formula & system & method & remark & reaction threshold energy from thermochemistry at 0 K [eV] \\
\hline
ionizing collision of an electron with a free SbS₂ molecule producing SbS + S⁺ + 2e & - & r²SCAN-D4//ωB97X-D3(BJ) & not checked against measurements & 13.08 \\
gas-phase dissociative electron attachment e⁻ + As(vinyl)3 → As(vinyl)2 + C2H3⁻ & - & ωB97M-V//ωB97X-D3(BJ) & not checked against measurements & 2.15 \\
electron-impact ion-pair formation from gas-phase FeOCl₂ giving FeCl₂⁺ and O⁻ & - & CCSD(T)//ωB97X-D3(BJ) & not checked against measurements; some of this molecule's thresholds have a large triples correction & 11.13 \\
ionizing collision of an electron with a free P₂H₄ molecule producing PH₂PH + H⁺ + 2e & parent molecule: diphosphane & r²SCAN-D4//ωB97X-D3(BJ) & not checked against measurements & 16.77 \\
the gas-phase dissociative ionization e⁻ + PF2Br → PF2 + Br⁺ + 2 e⁻ & - & r²SCAN-D4//ωB97X-D3(BJ) & not checked against measurements & 14.84 \\
the gas-phase dissociative electron attachment e⁻ + EtOH → OEt + H⁻ & parent molecule: ethanol & CCSD(T)//ωB97X-D3(BJ) & not checked against measurements; a structure keeps a stray imaginary mode & 3.70 \\
Ag⁺ production in the gas phase through e⁻ + AgH → Ag⁺ + H + 2e⁻ & - & B2GP-PLYP-D3(BJ)//ωB97X-D3(BJ) & not checked against measurements & 9.71 \\
gas-phase dissociative electron attachment e⁻ + Ge(NMe2)4 → Ge(NMe2)3 + NMe2⁻ & - & r²SCAN-D4//ωB97X-D3(BJ) & not checked against measurements & 2.26 \\
the gas-phase dissociative electron attachment e⁻ + MoO2 → MoO⁻ + O & - & PBE0-D3(BJ)//ωB97X-D3(BJ) & not checked against measurements; a ground state's spin is unsure & 5.24 \\
ion-pair production in the gas phase (e + RuH₂(CO)₃ → CO⁺ + RuH₂(CO)₂⁻ + e) & - & r²SCAN-D4//ωB97X-D3(BJ) & not checked against measurements & 14.03 \\
GeH₂(NCO) + H⁻ channel of DEA to gaseous GeH₃(NCO) & - & CCSD(T)//ωB97X-D3(BJ) & not checked against measurements & 2.85 \\
SiFBr₂ + I⁻ channel of DEA to gaseous SiFBr₂I & - & B2GP-PLYP-D3(BJ)//ωB97X-D3(BJ) & not checked against measurements & 0.17 \\